Simulation summary

We ran SOGGA on BaCa2Sn in Cmcm, No. 63 and found that its calculated bandgap is 0.0 eV.
We ran DFT (LDA) on the (11-20) surface of ordered CdS0.5Se0.5 in P3m1, No. 156 (4.2 Å thick) (remark: doubtful: it includes the strain energy of another functional's geometry) and found that its surface energy per unit area is 0.4 J m-2.
When a neutral Nb antisite on the Pt site in NbMo4Pt2Cu in P-4m2, No. 115 (pure-element reservoirs, 32-atom supercell) is calculated with r²SCAN+SOC (remark: doubtful: it includes the strain energy of another functional's geometry), the formation energy E_f is 1.1 eV.
When Pd incorporated on the vanadium sublattice in tetragonal lanthanum orthovanadate in I41/amd, No. 141 (1/6 substitution) is calculated with DFT-HSE06, the calculated energy separation between the highest filled and lowest empty states is 2.112 eV, the total magnetization of the cell is 1 μB and the largest on-site spin moment is 0.323 μB.
When In incorporated on the Ga sublattice (site 3 of 6) in Ga6AlP6As in R3m, No. 160 (1/18 substitution) is calculated with PBEsol+D3 (remark: doubtful: it includes the strain energy of another functional's geometry), the substitutional energy is 0.4 eV.
When Y5Ru2Au in Fmmm, No. 69 is calculated with DFT-PBEsol, the DOS near EF (about ±0.4 eV) is 0.797 states/eV per atom.
We ran r²SCAN+D3(BJ) on Se substituting for Cl (2-fold site) in H4CdCN2OCl2 in P-1 (1 in 8) and found that its lattice constant a is 3.828 Å, its lattice parameter b is 7.871 Å, its length of lattice vector c is 9.566 Å, its mean nearest-neighbor distance dNN of the dopant site is 2.470 Å and its atomic volume change ΔΩ/Ω0 is -0.463 %.
We ran SevenNet-l3i5 (machine-learned potential) on Nb6Al7 in R-3m, No. 166 and found that its heat of formation is -0.3 eV per atom.
We ran r²SCAN+D3(BJ) on P incorporated on the S sublattice (site 1 of 2) in arsenic(II) sulfide (AsS) in P212121, No. 19 (1/16 substitution) and found that its total magnetization of the cell is 1 μB and its largest on-site spin moment is 0.425 μB.
When a neutral Ge vacancy (next to 2 Ge, 2 Mo and 2 Ti) in TiMo3Ge7Si in Pm (24-atom cell, from the pure elements) is calculated with DFT-HSE06 (remark: doubtful: it includes the strain energy of another functional's geometry), the formation energy E_f is 2.8 eV.
When a neutral Nb antisite on the Ti site (site 3 of 3) in Ti3NbAl2C2 in P3m1, No. 156 (pure-element reservoirs, 32-atom supercell) is calculated with rSCAN (remark: doubtful: it includes the strain energy of another functional's geometry), the formation energy E_f is 0.2 eV.
When the (010) surface of CaLaIrCu in Amm2 (10.1 Å film) is calculated with PET-OMat-S (machine-learned potential), the surface energy per unit area is 1.0 J m-2.
When the (110) surface of Al2NP in Pmc21 (12.0 Å film) is calculated with DFT (LDA), the calculated minimum direct band gap is 1.520 eV.
When Y6Pd3In22Sn2 in P1 (close pair) is calculated with PET-MAD-S 1.6 (machine-learned potential), the pair interaction energy (negative = attractive) is 0.094 eV.
When the (11-20) surface of La2PdAgGe2 in P-6m2, No. 187 (4.4 Å thick) is calculated with DFT-HSE06, the WF is 3.9 eV.
When Ti2CrRh in P4/mmm, No. 123 is calculated with HSE12, the DOS near EF (about ±0.2 eV) is 0.592 states/eV per atom and the ⟨vF⟩ is 4.135 10⁵ m/s.
We ran DFT-PBEsol on a neutral Cu-on-S antisite in CuHgSI in Pna21 (32-atom cell, from the pure elements) (remark: doubtful) and found that its formation energy E_f is 2.1 eV.
We ran HISS on Sc3AsS in P21/m, No. 11 and found that its calculated bandgap is 0.0 eV.
When a sheet of 1T-Ta2CS2 in P-3m1 (1 layer) is calculated with HSE06+D3(BJ), the calculated bandgap is 0.0 eV.
We ran DFT-PBEsol on the (11-20) surface of Ca4Se3 in R-3m (10.3 Å film) and found that its surface energy per unit area is 0.8 J m-2.
We ran DFT-r2SCAN on the (10-11) surface of lead hafnium oxide (PbHfO3) in R-3, No. 148 (13.9 Å thick) and found that its surface energy per unit area is 1.0 J m-2.
We ran r²SCAN+D3(BJ)+SOC on MgYCu2 in Fm-3m, No. 225 and found that its volume is 18 A^3/atom.
We ran r²SCAN+D3(BJ)-ATM on the (1 0 0) surface of KAg2VO4 in I-42m, No. 121 (8.7 Å thick) and found that its electron affinity is 4.1 eV.
We ran DFT-HSE06 on a neutral Ni antisite on the Ir site (8-fold site) in Ir2RhNiAl4 in P4mm, No. 99 (pure-element reservoirs, 32-atom supercell) (remark: doubtful: it includes the strain energy of another functional's geometry) and found that its formation energy E_f is 1.2 eV.
When a neutral Ga antisite on the Al site in chalcopyrite Ga0.5Al0.5As (pure-element reservoirs, 40-atom supercell) is calculated with DFT (LDA) (remark: doubtful: it includes the strain energy of another functional's geometry), the formation energy E_f is 0.3 eV.
When a (010) thin film of WIrCo2 (thickness ≈ 9 Å, indexed as {10-10} in the underlying hexagonal cell, Ni substituted for the outermost Ir) is calculated with DFT-HSE06, the DOS near EF (about ±0.2 eV) is 0.361 states/eV per atom, the spin polarisation in the vicinity of the Fermi level is -14.28 % and the largest on-site spin moment is 1.712 μB.
We ran PET-MAD-S 1.6 (machine-learned potential) on CdHg4SeTe4 in P1 and found that its isotropic shear modulus μ (Hill approximation) is 12.18 GPa, its E_Hill is 33.15 GPa, its maximum zone-centre vibrational frequency of the computational cell is 166.8 cm-1, its mixing energy relative to Cd5SeTe4 and Hg5SeTe4 in the I-4 structure is -0.825 meV/atom, its Poisson's ratio from the Hill-averaged bulk and shear moduli is 0.361 and its longitudinal sound velocity vl (polycrystalline) is 2.773 km s⁻¹.
We ran r²SCAN+SOC on a neutral H interstitial defect in Zr5TaSi4 in P4/m, No. 83 (30-atom simulation cell) and found that its DOS near EF (about ±0.4 eV) is 0.519 states/eV per atom.
We ran DFT-r2SCAN on Ag substituting for Pt in Pt2Si in I4/mmm (1 in 16) and found that its lattice constant a is 3.934 Å, its length of lattice vector c is 6.045 Å, its average bond length at the dopant site (10 nearest neighbors) is 2.731 Å and its atomic volume change ΔΩ/Ω0 is 0.949 %.
When Ti incorporated on the Hf sublattice in HfCuGe2 in P4/nmm, No. 129 (1/8 substitution) is calculated with PET-OMat-S (machine-learned potential), the substitutional energy is 0.3 eV.
When the (100) surface of ZrCd in P4/nmm (9.2 Å film) is calculated with DFT-HSE06, the calculated bandgap is 0.0 eV.
We ran DFT-HSE06 on SrBa2NSb in P4/mmm and found that its calculated bandgap is 0.3 eV.